Simulation summary

Within WC, MoHfN2 [P-3m1] (remark: doubtful) is found to have a mean Fermi velocity ⟨v_F⟩ of 3.394 10⁵ m/s. VMoSSe3 [P3m1] (biaxial ε_∥ = -2%, (0001) plane) was studied in r2SCAN+rVV10, where its density of states within about 0.2 eV of the Fermi energy equals 0.155 states/eV per atom, its spin polarization near the Fermi level equals -41.51 % and its highest spin moment of any atom equals 0.964 μB. GaInAg2O4 [C2/m] was studied in r²SCAN, where its average Ag-site bond length (2 nearest neighbors) equals 2.092 Å. Within HSE06@PBE, layered hexagonal aluminum nitride is found to have a calculated band-gap energy of 4.51 eV. In the lab, AlN (wurtzite, P63mc) shows a band gap of 6.2 eV (298 K). Within GGA-PBEsol, In2Al2PBi3 [Pmm2] (biaxial ε_∥ = +2.4%, (010) plane) is found to have a maximum distance from Bi to its first-shell neighbors of 2.904 Å and a lattice strain perpendicular to the (010) planes of -1.827 %. villiaumite (sodium fluoride) was studied in DFT-LDA, where its length of lattice vector a equals 4.523 Å, its crystallographic density D_x equals 3.013 g/cc and its mean NN distance equals 2.262 Å. Measurements on NaF (Fm-3m) find a = 4.64 Å (rock salt) and a density of 2.79 g/cm³ (293 K). lithium cesium sulfate [P6_3] was studied in GGA-PBE, where its E_f equals -1.92 eV per atom. Within GGA-PBE, SnGaNi6 [P-6m2] is found to have a calculated band-gap energy of 0.00 eV.